Formula; Symmetry; Functional; Bulk modulus [GPa]
BaZnIn3; I4mm; r2SCAN meta-GGA; 44